{"compound": "the reaction SiHCl3* → SiCl3* + H* on Si-terminated Mo3Si(110) precovered with 3.7 N(CH3)2 per nm²", "system": "1.35 nm² cell", "method": "r2SCAN+rVV10//rev-vdW-DF2", "remark": "the same calculation in rev-vdW-DF2 missed its lab check on clean surfaces' barriers; the layer rearranges into a higher form than its reference, and a lower one may exist; the search may have missed a lower arrangement of the layer; any barrier to entering the layer is left out", "saddle-point energy with respect to the gaseous reactant [eV]": 0.14}
{"compound": "reaction SiH3Cl* → SiH3* + Cl* on Si-terminated IrSi(011) (axes b < a < c) precovered with 4.4 PF3 per nm²", "system": "supercell area of 1.57 nm²", "method": "RPBE//rev-vdW-DF2", "remark": "only an estimate, as no saddle converged", "saddle-point energy with respect to the gaseous reactant [eV]": 1.71}
{"compound": "the reaction SiCl3I* → SiCl2I* + Cl* on Sc/Si-terminated ScSi(010) (axes c < a < b)", "method": "optB88-vdW//rev-vdW-DF2", "remark": "the same calculation in rev-vdW-DF2 missed its lab check; it probably has a faster way to split; only an estimate, as no saddle converged; a reactant or product has no intact minimum", "saddle-point energy with respect to the gaseous reactant [eV]": -0.46}
{"compound": "the reaction Ni(tmeda)Cl2* → Ni(CH3N(CH2)CH2CH2N(CH3)CH3)Cl2* + H* on Al/Ni-terminated NiAl(110) precovered with 21.9 Ni per nm²", "system": "1.64 nm² cell, tmeda: tetramethylethylenediamine", "method": "optB88-vdW//rev-vdW-DF2", "remark": "the same calculation in rev-vdW-DF2 missed its lab check on clean surfaces' barriers; the program warned about an electronic state", "saddle-point energy with respect to the gaseous reactant [eV]": -1.95, "transition-state destabilisation relative to the clean surface, both energies referenced to the gas (positive = less stable) [eV]": -1.62}
{"compound": "decomposition of surface-bound BH₃ to surface-bound BH₂ and H on Mo(110) with 4.5 coadsorbed N(CH₃)₂ per nm²", "system": "supercell area of 1.12 nm²", "method": "r2SCAN+rVV10//rev-vdW-DF2", "remark": "the same calculation in rev-vdW-DF2 missed its lab check on clean surfaces' barriers; the layer rearranges into a higher form than its reference, and a lower one may exist; any barrier to entering the layer is left out", "saddle-point energy with respect to the gaseous reactant [eV]": -2.42}
{"compound": "reaction Ir(C2H4)2(acac)* → Ir(CH3C(O)CC(CH3)O)(C2H4)2* + H* on Ir(111) precovered with 2.5 acac per nm²", "system": "1.61 nm² cell, acac: acetylacetonate", "method": "r2SCAN+rVV10//rev-vdW-DF2", "remark": "the same calculation in rev-vdW-DF2 missed its lab check on clean surfaces' barriers; the barrier may be far too high, as the path may not begin at the reactant's lowest pose; any barrier to entering the layer is left out", "saddle-point energy with respect to the gaseous reactant [eV]": -0.39}
{"compound": "the reaction Si3H8* → SiH3SiH2* + SiH3* on Si-terminated C54-TiSi2(111) precovered with 10.3 CH3 per nm²", "system": "1.36 nm² cell", "method": "r2SCAN+rVV10//rev-vdW-DF2", "remark": "the same calculation in rev-vdW-DF2 missed its lab check on clean surfaces' barriers; the layer has a lower arrangement that the search missed; the surface itself rearranges; may include a further rebuilding of the surface; only an estimate, as no saddle converged", "saddle-point energy with respect to the gaseous reactant [eV]": 2.70}
{"compound": "the reaction (CH3)2NNH2* → N(CH3)2* + NH2* on Ru(0001) precovered with 4.9 C2H5 per nm²", "system": "1.02 nm² cell", "method": "RPBE//rev-vdW-DF2", "remark": "the layer has a lower arrangement that the search missed; the barrier may be too high, as the path starts above the reactants' lowest state; the search may have missed a lower arrangement of the layer; any barrier to entering the layer is left out", "saddle-point energy with respect to the gaseous reactant [eV]": 1.61}
{"compound": "surface reaction SiI₃OCH₃(a) → SiI₂OCH₃(a) + I(a) on the Si termination of HfSi(210) (unit cell axes b < c < a)", "method": "optB88-vdW//rev-vdW-DF2", "remark": "the same calculation in rev-vdW-DF2 missed its lab check; it probably has a faster way to split", "saddle-point energy with respect to the gaseous reactant [eV]": -2.75}
{"compound": "reaction Ni(tmeda)Cl2* → NiCl2* + tmeda* on Ni/Si-terminated NiSi(111) precovered with 2.6 Si per nm²", "system": "1.54 nm² cell, tmeda: tetramethylethylenediamine", "method": "r2SCAN+rVV10//rev-vdW-DF2", "remark": "the same calculation in rev-vdW-DF2 missed its lab check on clean surfaces' barriers; the saddle has no imaginary mode on a rigid slab; the surface itself rearranges; DFT didn't follow the whole path; may be bound too weakly, as this method favours another spin; further bonds break past the saddle", "saddle-point energy with respect to the gaseous reactant [eV]": -0.51}
{"compound": "bond scission in RhCl(PF₃)₂* to give RhCl(PF₃)* and PF₃* on Rh(211) with a pre-existing CO adlayer of density 7.3 nm⁻²", "system": "supercell area of 1.78 nm²", "method": "rev-vdW-DF2", "remark": "this method missed its lab check on clean surfaces' barriers", "saddle-point energy with respect to the gaseous reactant [eV]": -3.05}
{"compound": "reaction Si₂Cl₆* → SiCl₂SiCl₃* + Cl* on Si-terminated tetragonal MoSi₂(112) precovered with 8.1 CO per nm²", "system": "supercell area of 1.24 nm²", "method": "RPBE//rev-vdW-DF2", "remark": "the layer has a lower arrangement that the search missed; the surface itself rearranges; the layer rearranges into a lower form than its reference; may include a further rebuilding of the surface; only an estimate, as no saddle converged", "saddle-point energy with respect to the gaseous reactant [eV]": 1.88}